Formula	System	Method	Remark	Result
Bi-substituted Si3Ge (P-4m2, 2.08% of Si atoms replaced, dopant density 7.5×10²⁰ cm⁻³)	ordered alloy, periodic array of neutral dopants, site beside 2 Si and 2 Ge, at the undoped r2SCAN lattice, site symmetry mm2, no spin-orbit coupling	TASK on r2SCAN geometries	not checked against measurements; another form is close in energy, and other methods may prefer it	band velocity relative to the undoped band's (corrected for the array's band folding, at the Fermi surface) 0.98; spectral weight kept by the unfolded band (at the Fermi surface) 80 %; share of the band on Bi (at the Fermi surface) 8.5 %; share of the band on the replaced atom before doping (at the Fermi surface) 1.5 %
β-Ga2O3 (C2/m) with Hf on 8.33% of the Ga sites (3.2×10²¹ cm⁻³)	periodic array of neutral dopants, site beside 6 O, at the undoped r2SCAN lattice, no spin-orbit coupling	TASK on r2SCAN geometries	not checked against measurements	band velocity relative to the undoped band's (corrected for the array's band folding, at the Fermi surface) 0.94; spectral weight kept by the unfolded band (at the Fermi surface) 90 %; share of the band on Hf (at the Fermi surface) 4.7 %; share of the band on the replaced atom before doping (at the Fermi surface) 4.1 %